Simulation summary

At the DFT-r2SCAN level, Co substituting for Sc at the coincidence interface of Al3Sc(111) with Ta-terminated WC-type TaN(0001) (most stable site, one solute atom per 0.87 nm², matched at 1:4 surface cells, rotated by 0°, TaN strained by -1.6% and -1.6%) (remark: an idealized interface, with no sites tried inside the TaN) shows a closest Co-Al separation at the solute atom of 2.62 Å, a closest Co-Ta separation at the solute atom of 3.13 Å, a net Bader charge of the Co solute of -0.91 e, a Hirshfeld magnetic moment on the Co solute atom of 1.22 μ_B and a V<sub>Vor</sub>(Co solute) of 16.0 Å3.